DFT results

* CoPtPd₂ in Pmm2: DFT (PBEsol) density of states within about 0.2 eV of the Fermi energy 1.031 states/eV per atom, mean Fermi velocity ⟨v_F⟩ 3.390 10⁵ m/s, spin polarisation in the vicinity of the Fermi level -44.02 %, Voigt–Reuss–Hill shear modulus 90.25 GPa, polycrystalline Young's modulus (Hill) 238.9 GPa, largest atomic spin magnetic moment 2.062 μ_B
* La₂Sc₄As₂S in Cm, -2.4% biaxial strain in the (001) plane, other dimensions held: DFT (r2SCAN) (remark: doubtful: the average over energy may be far from the value at the Fermi level itself, and can even change the other way) density of states within about 0.2 eV of the Fermi energy 0.811 states/eV per atom
* Sn₂Si₄GeC in Pm, at 4.5 GPa: DFT (r2SCAN) density of states within about 0.2 eV of the Fermi energy 0.083 states/eV per atom
* ZrW2HfC4 in C2/m, on the lattice of ZrW2TaC4: DFT (PBEsol) density of states within about 0.2 eV of the Fermi energy 0.283 states/eV per atom